formula	space group	method	result
Zn7Mg2La3	No. 166	DFT-r2SCAN	average Bader volume of La 24.6 Å^3; average Bader volume of Mg 7.3 Å^3; average Bader volume of Zn 22.9 Å^3
Ag5Mg2Ca4	No. 72	DFT-r2SCAN	mean atomic volume 24.0 Å³/atom
Ba4Au3S	Pm	DFT-r2SCAN	mean atomic volume 34.2 Å³/atom
IrCdKCl6	No. 149	r2SCAN+rVV10	average electron effective mass 3.90 m0